Simulation summary

[WC] Nb2Mo [I4/mmm], (001) surface, 19.4 Å film: work function = 3.83 eV
[HSE06] TlP5 [Pmc2_1, No. 26], P-site S (site 4 of 8), 1 in 20: calculated widest gap near the Fermi level = 1.537 eV, calculated gap between filled and empty levels = 0.000 eV
[r2SCAN] Ir4Sb4Se3S [R3, No. 146]: volume = 19.8 Å³ per atom
[PBEsol] ReBaF6 [R-3m, No. 166], (11-20) face, 3.7 Å film: electron affinity = 3.63 eV
[r2SCAN+SOC] Ta6Mo [R-3m]: density of states within about 0.4 eV of the Fermi level = 1.133 states/eV per atom
[PBEsol] HgLiCsTe2 [I-4m2, No. 119], Hg-site Sb, 1 in 5: net spin moment of the cell = 0.925 μB, largest spin moment on one atom = 0.184 μB
[HSE06+D3(BJ)] Mo9Nb3S6As2Se16 [Cm, No. 8], far pair: density of states within about 0.4 eV of the Fermi level = 0.356 states/eV per atom
[PET-OMat-S (machine-learned potential)] W5Ag3 [Immm], (010) surface, 11.3 Å film: surface energy = 1.90 J/m²